{"compound": "Ba1 Ga2 O6 Te1", "space_group": "C2/c", "method": "r²SCAN", "quadrupole coupling size (Ga) [MHz]": 25.2, "highest NQR line (Ga) [MHz]": 13.4, "field gradient Vzz (Te) [×10²¹ V/m²]": -43.5, "field gradient's asymmetry (Te)": 0.28}